Crystal  Symmetry  Case  Functional  Result
VNbN2  Pmm2  +1.6% biaxial strain in the (001) plane, other dimensions held  SevenNet-l3i5 (machine-learned potential)  lowest zone-center optical phonon frequency (negative if imaginary) -101.2 cm⁻¹
samarium orthoarsenate  I41/a  -2.4% uniaxial strain along [100]  GGA-PBEsol  total magnetic moment per atom 0.83 μ_B/atom